| Compound | Symmetry | Case | Functional | Result |
|---|---|---|---|---|
| VFeSb | F-43m | - | PET-OMat-S (machine-learned potential) | longitudinal speed of sound in a polycrystal 5.437 km/s; transverse speed of sound in a polycrystal 2.791 km/s; elastic Debye temperature 368.2 K |
| scheelite-type LuO4V | - | +1% equibiaxial strain in (110) | DFT-r2SCAN | lowest optical phonon at the zone centre (negative if imaginary) 108.8 cm⁻¹; mean electronic relative permittivity 4.810; long-wavelength refractive index (mean over directions) 2.193 |
| MgHfO3 | R-3 | on the lattice of CdHfO3 | DFT-PBEsol | static permittivity 25.3 |
| CHf2N3Zr2 | P4mm | - | optB88-vdW | volume 12.2 Å³/atom |